Formula & Symmetry & System & Functional & Remark & Result & experimental value \\
\hline
ordered Ta0.25Nb0.75W & Cmmm & under +6.75% shear between [001] and [010] & rSCAN & - & density of states within about 0.2 eV of the Fermi energy 0.677 states/eV per atom & - \\
GaF3 & R-3c & - & HSE06 hybrid DFT & - & theoretical direct band gap 7.571 eV & band gap = 9.8 eV \\
Cu2CdSnO4 & C2/m & -2% biaxial strain in the (001) plane & GGA-PBEsol & - & a-axis length 11.53 angstrom; unit-cell parameter b 3.193 angstrom; lattice parameter c 5.991 angstrom; density ρ 6.413 g/cm^3; mean nearest-neighbour distance 1.897 angstrom; shortest O nearest-neighbour distance 1.811 angstrom & - \\
Ba2TiSnO6 & P4/mmm & +2% [100] uniaxial strain & PET-OMAD-S+D3(BJ) (machine-learned potential) & - & volume per atom 13.2 Å3/atom & - \\
TaNbSe5 & Pm & - & SevenNet-0 (machine-learned potential) & - & formation energy -0.47 eV per atom & - \\
Li2CuAlAs2 & R3m & external pressure of 5 GPa & GGA-PBEsol & - & volume per atom 15.5 Å3/atom & - \\
2H-tungsten ditelluride & P6_3/mmc & - & r2SCAN+rVV10 & - & c33 43.52 GPa; c44 19.34 GPa; polycrystalline Poisson's ratio ν (Hill average) 0.181 & - \\
TiSi2O6 & C222 & - & HSE06 hybrid DFT & - & theoretical direct band gap 6.057 eV & - \\
ordered HgTe0.5S0.5 & R-3m & - & LAK & doubtful & Fermi velocity averaged over the Fermi surface 6.951 10⁵ m/s & - \\
ordered CdS0.5Se0.5 & - & two-dimensional structure & PBE0@PBE & doubtful & electron affinity χ 4.09 eV & - \\
MoSSe & P-6m2 & (0001) plane strained biaxially by -2.25%, remaining dimensions unchanged & DFT-LDA & - & direction-averaged hole mass mh (harmonic mean) 0.947 m_0; strain energy 16.74 meV per atom; average in-plane normal stress (+ tensile, − compressive) -6.720 GPa & - \\
ordered Ga0.5Al0.5P0.25As0.75 & Cm & - & PBE+D3(BJ) & - & electron effective mass m* 0.09 m_0 & - \\
InGaAl2N4 & P-42m & - & HSE06@PBE & - & theoretical band gap 3.10 eV & - \\
MnHfO3 & R3c & - & GGA-PBE & - & formation energy -2.66 eV per atom & - \\
ordered Mg0.5Cd0.5Se0.25Te0.75 & Cm & +1.6% [001] uniaxial strain & GGA-PBEsol & - & strain energy 0.846 meV per atom; uniaxial stress (tension positive) 0.581 GPa & - \\
beta-tin nitride & P6_3/m & (0001) biaxial strain, ε = -3% & r2SCAN meta-GGA & - & volume per atom 16.0 Å3/atom & - \\